formula & system & functional & remark & result \\
\hline
amorphous MoO3 with 4.1 OH per nm² (a model of molybdenum's native oxide), carrying the product of Mo(MeCp)(CO)2(NO) → Mo(MeCp)(CO)(NO)* + CO & reaction Mo(MeCp)(CO)(NO)* + H2 → MoH(MeCp)(CO)(NO)* + H* (with that H on an atom that held the fragment, with further changes of bonds), supercell area 1.46 nm², p$_{gas}$ = 10 Pa & transition-state theory on rev-vdW-DF2//r2SCAN+rVV10 & not checked against measurements; a spin crossing wasn't calculated; one patch of a glass that a learned potential made; other bonds change too; the precursor's own reaction is doubtful; the product can fall back, so it assumes a further step that takes 1 s & log10 of the net rate per site in s⁻¹ at 150 °C, for this reaction in the absence of competing ones -10.1; log10 of the net rate per site in s⁻¹ at 250 °C, for this reaction in the absence of competing ones -10.3; log10 of the net rate per site in s⁻¹ at 350 °C, for this reaction in the absence of competing ones -10.4; log10 of the net rate per site in s⁻¹ at 450 °C, for this reaction in the absence of competing ones -10.5 \\
clean copper (111) surface & bis(cyclopentadienyl)dimethylhafnium adsorbed on a full inhibitor layer of acetic acid (bound by AcOH → C2H3O2* + ½ H2; 6.7 per nm²), less one molecule per cell,, supercell area 1.48 nm², p$_{gas}$ = 10 Pa & transition-state theory on r2SCAN+rVV10 & not checked against measurements; with estimated vibrations & common logarithm of the fraction of sites occupied by the intact molecule at equilibrium at 250 °C, disregarding reactions -9.1 \\
pristine (100) surface of TiN & reaction C5H9O2* → C5H9O* + O* at a full inhibitor layer of pivalic acid (bound by tBuCOOH → C5H9O2* + ½ H2; 3.9 per nm²), in-plane cell area 1.78 nm² & transition-state theory on rev-vdW-DF2//r2SCAN+rVV10 & r2SCAN+rVV10 missed its lab check on layers' densities and losses; with estimated vibrations & Arrhenius activation energy in the forward direction at 250 °C 1.99 eV; log10 of the first-order rate constant of the forward reaction in s⁻¹ at 250 °C -5.8; log10 of the forward rate per site in s⁻¹ at 250 °C, ignoring the reverse reaction -5.8 \\
amorphous Al$_2$O$_3$ surface with an OH density of 7.2 nm⁻² & reaction O-H* + MoO2(acac)2 → O-MoO2(acac)* + Hacac (MoO2(acac)2 = bis(acetylacetonato)dioxomolybdenum) at a full inhibitor layer of acetylacetone (enol) (bound by Hacac + OH* → C5H7O2* + H2O; 3.6 per nm²), less one molecule per cell,, supercell area 1.11 nm², p$_{gas}$ = 10 Pa & transition-state theory on r2SCAN+rVV10 & not checked against measurements; crowded by its periodic images; from a constrained structure, not a true saddle; one patch of a glass that a learned potential made; the inhibitors move aside, over an unknown barrier; the slab has a lower form; the top may be a constrained point on the way into the layer; with estimated vibrations & log10 of the net rate per site in s⁻¹ at 150 °C, for this reaction in the absence of competing ones -5.3; log10 of the net rate per site in s⁻¹ at 250 °C, for this reaction in the absence of competing ones -5.2; log10 of the net rate per site in s⁻¹ at 350 °C, for this reaction in the absence of competing ones -5.1 \\
amorphous HfO$_2$ surface with an OH density of 6.7 nm⁻² & reaction O-H* + Hf(NEtMe)4 → O-Hf(NEtMe)3* + HNEtMe (Hf(NEtMe)4 = tetrakis(ethylmethylamido)hafnium) at a full inhibitor layer of (dimethylamino)trimethylsilane (bound by SiMe3(NMe2) + H* → SiC3H9* + C2H7N; 2.5 per nm²), less one molecule per cell,, supercell area 1.19 nm², p$_{gas}$ = 10 Pa & transition-state theory on HSE06-D3(BJ)//r2SCAN+rVV10 & not checked against measurements; crowded by its periodic images; from a constrained structure, not a true saddle; one patch of a glass that a learned potential made; the top may be a constrained point on the way into the layer; with estimated vibrations & log10 of the net rate per site in s⁻¹ at 150 °C, for this reaction in the absence of competing ones -0.8; log10 of the net rate per site in s⁻¹ at 250 °C, for this reaction in the absence of competing ones -2.3 \\
β-Si3N4(0001) with 6.0 OH and 6.0 NH per nm², carrying the product of O-H* + Ru(cymene)(chd) → O-Ru(cymene)(chd·H)* & reaction Ru(cymene)(chd·H)* + H2 → Ru(chd·H)(H2)* + cymene, in-plane cell area 1.50 nm² & ωB97M-V//r2SCAN+rVV10 & not checked against measurements; the slab has a lower form & E(separated products) − E(separated reactants) 1.28 eV \\
Ru(0001) surface covered by a quarter monolayer of oxygen on hcp sites in a (2×2) pattern & reaction Ru(tmm)(CO)3 → Ru(tmm)(CO)2* + CO* (Ru(tmm)(CO)3 = tricarbonyl(trimethylenemethane)ruthenium) at a full inhibitor layer of aniline (bound by aniline → C6H6N* + ½ H2; 4.0 per nm²), less one molecule per cell,, supercell area 1.76 nm², p$_{gas}$ = 10 Pa & transition-state theory on optB88-vdW//r2SCAN+rVV10 & not checked against measurements; a higher saddle may lie on the way; from a constrained structure, not a true saddle; the top may be a constrained point on the way into the layer; with estimated vibrations & Arrhenius activation energy at 250 °C, relative to the adsorbed state 0.73 eV; log k (base 10, k in s⁻¹) for the surface reaction from the adsorbed state at 250 °C 2.9; log10(k_−1/s⁻¹) for the reverse step at 250 °C 7.3; log10 of the forward rate per site in s⁻¹ at 250 °C, ignoring the reverse reaction -0.6 \\
clean tungsten (110) surface & reaction MoCl5 → MoCl4* + Cl* at a full inhibitor layer of pinacolborane (bound by HBpin → BC6H12O2* + ½ H2; 2.7 per nm²), in-plane cell area 1.48 nm² & optB88-vdW//r2SCAN+rVV10 & not checked against measurements; the inhibitors move aside, over an unknown barrier & ΔE$_{rxn}$ (separated reactants → adsorbed products) -3.41 eV \\
distorted bare cubic TaN(100) surface & reaction HfCl4 → HfCl3* + Cl* at a full inhibitor layer of pyridine (bound by pyridine → C5H4N* + ½ H2; 5.2 per nm²), supercell area 1.54 nm², p$_{gas}$ = 10 Pa & transition-state theory on r2SCAN+rVV10 & not checked against measurements; from a constrained structure, not a true saddle; the ideal slab's distortion is peculiar to this cell; the reference layer relaxed to a lower form; the top may be a constrained point on the way into the layer; with estimated vibrations & log10(k_−1/s⁻¹) for the reverse step at 250 °C 8.0 \\
fully OH-covered 4H-SiC(0001) with one OH on each top Si site & reaction O-H* + Hf(MeCp)2Me(OMe) → O-Hf(MeCp)2Me* + MeOH (Hf(MeCp)2Me(OMe) = methoxo(methyl)bis(methylcyclopentadienyl)hafnium), in-plane cell area 0.98 nm² & ωB97M-V//r2SCAN+rVV10 & not checked against measurements; on the hexagonally stacked one of this polytype's two terraces; the gaseous product is hardly bound there & ΔE$_{rxn}$ (separated reactants → adsorbed products) 0.60 eV \\
w-CoO(0001) with a bridging OH density of 5.7 × 10¹⁴ cm⁻² (Co native oxide model) & MoO2Cl2 adsorbed on a full inhibitor layer of butylphosphonic acid (bound by BuPO3H2 → PC4H10O3* + H*; 2.8 per nm²), less one molecule per cell,, in-plane cell area 1.40 nm² & transition-state theory on rev-vdW-DF2//r2SCAN+rVV10 & not checked against measurements; this method nearly closes the oxide's gap; with estimated vibrations & Arrhenius E$_a$ for molecular desorption at 400 °C 1.76 eV; 250 °C rate constant for desorption as the intact molecule, as log10(k/s⁻¹) 0.8; 400 °C rate constant for desorption as the intact molecule, as log10(k/s⁻¹) 4.6; 550 °C rate constant for desorption as the intact molecule, as log10(k/s⁻¹) 7.0 \\
clean iridium (111) surface & HfCl4 adsorbed on a full inhibitor layer of (dimethylamino)trimethylsilane (bound by SiMe3(NMe2) → SiC5H14N* + ½ H2; 1.9 per nm²), less one molecule per cell,, in-plane cell area 1.59 nm² & r2SCAN+rVV10 & - & minimum interatomic distance between Cl of the adsorbed molecule and Ir of the substrate surface 2.46 Å; minimum interatomic distance between Hf of the adsorbed molecule and Ir of the substrate surface 2.68 Å; precursor Hf height relative to the top of the undisturbed layer (highest heavy atom) -2.5 Å; net charge of the adsorbed molecule by Bader charge analysis -0.18 e \\
clean cobalt (0001) surface & reaction RuCp2 → C10H9Ru* + H* (by C-H scission; RuCp2 = bis(cyclopentadienyl)ruthenium), supercell area 0.84 nm², p$_{gas}$ = 10 Pa & transition-state theory on rev-vdW-DF2//r2SCAN+rVV10 & this method missed its lab check on sticking probabilities; a higher saddle may lie on the way; crowded by its periodic images; the adsorbed molecule has a nearly broken bond; with estimated vibrations & Arrhenius activation energy at 250 °C, relative to the adsorbed state 0.53 eV; log k (base 10, k in s⁻¹) for the surface reaction from the adsorbed state at 250 °C 6.5 \\
Si-H-terminated α-cristobalite SiO$_2$(101) (4.9 groups/nm²) & bis(ethylbenzene)molybdenum adsorbed, in-plane cell area 1.63 nm² & rev-vdW-DF2//r2SCAN+rVV10 & not checked against measurements & E$_{ads}$ of the molecule (negative = bound) -0.54 eV \\
clean molybdenum (110) surface & reaction AlCl3 → AlCl* + Cl* + Cl* at a full inhibitor layer of butanethiol (bound by BuSH → C4H9S* + ½ H2; 5.9 per nm²), in-plane cell area 1.54 nm² & rev-vdW-DF2//r2SCAN+rVV10 & not checked against measurements; the inhibitors move aside, over an unknown barrier & ΔE$_{rxn}$ (separated reactants → adsorbed products) 0.33 eV \\
bare β-Mo2N(001) & MoCl5 adsorbed, in-plane cell area 1.44 nm² & r2SCAN+rVV10 & r2SCAN+rVV10's magnetism here may be an artefact; the slab has a lower form & Δμ per cell on adsorption (positive for positive end outward) -1.06 e Å; Φ(with adsorbate) − Φ(without adsorbate) 1.31 eV; ΔZPE for adsorption 0.04 eV; entropy change upon adsorption within the harmonic approximation, T = 250 °C, p = 1 bar -219 J/(mol K) \\
clean NiSi(010) facet (space group No. 62 in the Pnma setting, shortest lattice vector b) & reaction Hf(NMe2)4 → Hf(NMe2)3* + NMe2* (Hf(NMe2)4 = tetrakis(dimethylamido)hafnium) at a full inhibitor layer of butanethiol (bound by BuSH → C4H9S* + H*; 4.4 per nm²), less one molecule per cell,, supercell area 1.13 nm², p$_{gas}$ = 10 Pa & transition-state theory on r2SCAN+rVV10 & not checked against measurements; crowded by its periodic images; from a constrained structure, not a true saddle; the reference layer relaxed to a lower form; the slab has a lower form; with estimated vibrations & log10 of the forward prefactor in s⁻¹ at 250 °C, with the adsorbed state as the initial state 8.2; log k (base 10, k in s⁻¹) for the surface reaction from the adsorbed state at 250 °C -27.5 \\
clean platinum (111) surface & reaction C4H10O3P* + H2O → BuPO3H2 + OH* at a full inhibitor layer of butylphosphonic acid (bound by BuPO3H2 → PC4H10O3* + ½ H2; 4.8 per nm²), supercell area 1.67 nm², p$_{gas}$ = 10 Pa & transition-state theory on rev-vdW-DF2//r2SCAN+rVV10 & r2SCAN+rVV10 missed its lab check on layers' densities and losses; other bonds change too & Arrhenius activation energy for desorption of the gaseous product at 250 °C 1.50 eV; log10 of the desorption rate constant of the gaseous product in s⁻¹ at 250 °C 6.3 \\
bare C54-TiSi2(001) & MoCl5 adsorbed on a full inhibitor layer of bis(dimethylamino)dimethylsilane (bound by SiMe2(NMe2)2 → SiC4H12N* + C2H6N*; 1.3 per nm²), 1.57 nm² cell & optB88-vdW//r2SCAN+rVV10 & not checked against measurements; includes a rearrangement of the surface; the inhibitors move aside, over an unknown barrier; the slab has a lower form & E$_{ads}$ of the molecule (negative = bound) -5.49 eV \\
amorphous-like RuO$_2$ layer on Ru(0001) with 3.8 surface OH per nm² (modelling Ru's native oxide) & reaction C5H7O2* + H* → Hacac at a full inhibitor layer of acetylacetone (enol) (bound by Hacac + OH* → C5H7O2* + H2O; 2.5 per nm²), in-plane cell area 1.57 nm² & transition-state theory on rev-vdW-DF2//r2SCAN+rVV10 & r2SCAN+rVV10 missed its lab check on layers' densities and losses; a higher saddle may lie on the way; a structure isn't fully relaxed; its electronic state is in doubt; one patch of a glass that a learned potential made; other bonds change too & Arrhenius activation energy in the forward direction at 250 °C 2.19 eV; log10 of the first-order rate constant of the forward reaction in s⁻¹ at 250 °C -6.9; log10(k_−1/s⁻¹) for the reverse step at 250 °C 10.4 \\
NH$_2$/NH-terminated a-Si$_3$N$_4$ (4.3 and 4.3 nm⁻², respectively) versus OH-terminated a-SiO$_2$ (4.1 nm⁻²) & initial uptake of (cyclopentadienyl)tris(dimethylamido)hafnium with no inhibitor, under 10 Pa of precursor & transition-state theory on HSE06-D3(BJ)//r2SCAN+rVV10 (no better than guessing on published processes) & r2SCAN+rVV10 missed its lab check on sticking probabilities; first steps on ideal surfaces, not a film's selectivity; one patch of a glass that a learned potential made; the slab has a lower form; this approach missed its lab check on selectivity; uptake on Si3N4 may be too low & difference in log10 uptake rate between Si$_3$N$_4$ and SiO$_2$ (150 °C, first minus second) -1.3; difference in log10 uptake rate between Si$_3$N$_4$ and SiO$_2$ (250 °C, first minus second) -2.6; difference in log10 uptake rate between Si$_3$N$_4$ and SiO$_2$ (350 °C, first minus second) -3.5 \\